{"compound": "α-elemental tantalum", "system": "+2.25% shear strain between [001] and [110]", "method": "HSE06 hybrid DFT", "computed bandgap [eV]": 0.00, "expt.": "unstrained Ta (Im-3m): band gap = 0 eV (a metal, no gap)"}
{"compound": "Sc6SnGeTe4", "space_group": "C2/m", "method": "r2SCAN meta-GGA", "computed bandgap [eV]": 0.00}